Simulation summary

a-Al2O3–HfO2 (50.4 mol% Al2O3, 49.6 mol% HfO2) was studied in r²SCAN+rVV10 (remark: a learned potential made the glass), where its mass density (ρ) equals 5.68 g/cm^3.

Within r²SCAN+rVV10, amorphous Si63Ti25B12 oxide (remark: a learned potential made the glass) is found to have a mass density (ρ) of 2.407 g/cm^3, an E-modulus of 51.798 GPa, a mean cation coordination number of 4.010, a mean nearest-neighbour bond distance of 1.659 angstrom and a formation energy E_f of -2.978 eV atom⁻¹.

amorphous Si60Mg40 oxide was studied in r²SCAN+rVV10 (remark: a learned potential made the glass), where its mass density (ρ) equals 2.66 g/cm^3.

a-W56Pd5N39 (at.%) was studied in DFT (r2SCAN) (remark: a learned potential made the glass), where its mass density (ρ) equals 14.5 g/cm^3.